r²SCAN gives CsVN2 [Fd-3m] a m_e* of 0.38 m₀.
r²SCAN gives NbBeB [Immm] a theoretical bandgap of 0.00 eV.
r²SCAN predicts that NaSbP2S6 [Pc] has a formation energy of -0.50 eV/atom.
HSE gives YInGe2O7 [C2] a formation energy of -2.21 eV/atom.